First-principles data

With r2SCAN, we obtain for In4 S1 Se1 (space group No. 38) (+1.5% biaxial strain parallel to (001)) a length of lattice vector a of 6.119 Å, a b lattice parameter of 4.098 Å, a c-axis lattice parameter of 12.60 Å, a ρ of 5.993 g/cm3, a mean nearest-neighbor separation of 2.831 Å and a shortest bond length from In to its first coordination sphere of 2.795 Å.
Calculations on Ge4 Ir1 Pd2 (space group No. 2) (+2% strain applied along the [001] axis) with r2SCAN yield a length of lattice vector a of 3.223 Å, a b lattice parameter of 6.478 Å, a c-axis lattice parameter of 6.399 Å, a ρ of 9.883 g/cm3, a mean nearest-neighbor separation of 2.518 Å and a shortest bond length from Ge to its first coordination sphere of 2.498 Å.
With r2SCAN, we obtain for As1 Ga6 Sb5 (space group No. 25) a length of lattice vector a of 4.288 Å, a b lattice parameter of 12.87 Å, a c-axis lattice parameter of 6.037 Å, a ρ of 5.491 g/cm3 and a mean nearest-neighbor separation of 2.590 Å.
Calculations on KLaSn2O6 (space group I-42m) with r2SCAN yield a length of lattice vector a of 5.671 Å, a c-axis lattice parameter of 8.260 Å, a ρ of 6.393 g/cm3, a mean nearest-neighbor separation of 2.167 Å, a shortest bond length from O to its first coordination sphere of 2.060 Å and a longest O bond length in the first coordination shell of 2.065 Å.
Experiment gives Cu3AsS4 (enargite, Pmn21) a density of 4.4 g/cm³ (specific gravity). Calculations on Cu3AsS4 (space group P-43m) with r2SCAN yield a length of lattice vector a of 5.258 Å, a ρ of 4.498 g/cm3, a mean nearest-neighbor separation of 2.273 Å, a shortest bond length from S to its first coordination sphere of 2.270 Å and a longest S bond length in the first coordination shell of 2.297 Å.
Calculations on Ga2 Pd5 Sr1 (space group No. 71) with r2SCAN yield a length of lattice vector a of 3.987 Å, a b lattice parameter of 7.077 Å, a c-axis lattice parameter of 10.13 Å, a ρ of 8.818 g/cm3, a mean nearest-neighbor separation of 2.547 Å and a shortest bond length from Sr to its first coordination sphere of 3.295 Å.
In experiments on unstrained TiSe2 (hexagonal, P-3m1), the density is 5.26 g/cm³. With r2SCAN+D3(BJ), we obtain for titanium(IV) selenide (space group No. 186) (+0.8% biaxial strain parallel to (0001)) a length of lattice vector a of 3.564 Å, a c-axis lattice parameter of 12.24 Å, a ρ of 5.076 g/cm3, a mean nearest-neighbor separation of 2.552 Å, a shortest bond length from Ti to its first coordination sphere of 2.551 Å and a longest Ti bond length in the first coordination shell of 2.556 Å.
With PBEsol, we obtain for Co2Cu (space group P2/m) a length of lattice vector a of 4.326 Å, a b lattice parameter of 2.451 Å, a c-axis lattice parameter of 6.061 Å, a ρ of 9.380 g/cm3, a mean nearest-neighbor separation of 2.439 Å and a β (conventional cell) of 91.49 deg.
Calculations on Co2 Ni2 Ru1 Si10 (space group No. 160) (pressurized to 3 GPa) with r2SCAN yield a length of lattice vector a of 3.755 Å, a c-axis lattice parameter of 47.56 Å, a ρ of 5.293 g/cm3, a mean nearest-neighbor separation of 2.285 Å, a shortest bond length from Ru to its first coordination sphere of 2.368 Å and a longest Ru bond length in the first coordination shell of 2.554 Å.
With PBEsol, we obtain for Ge2 Pt2 Y1 (space group No. 129) (pressurized to 9 GPa) a length of lattice vector a of 3.985 Å, a c-axis lattice parameter of 10.73 Å, a ρ of 12.17 g/cm3, a mean nearest-neighbor separation of 2.544 Å, a shortest bond length from Y to its first coordination sphere of 3.012 Å and a longest Y bond length in the first coordination shell of 3.429 Å.
Calculations on Mo1 Re1 Se6 Ti1 (space group No. 8) (-3.6% biaxial strain parallel to (010)) with r2SCAN+rVV10 yield a length of lattice vector a of 15.58 Å, a b lattice parameter of 3.391 Å, a c-axis lattice parameter of 7.229 Å, a ρ of 7.534 g/cm3, a mean nearest-neighbor separation of 2.501 Å and a shortest bond length from Re to its first coordination sphere of 2.496 Å.
Calculations on Co3 Fe4 (space group No. 139) with PBEsol yield a length of lattice vector a of 2.798 Å, a c-axis lattice parameter of 19.64 Å, a ρ of 8.645 g/cm3 and a mean nearest-neighbor separation of 2.423 Å.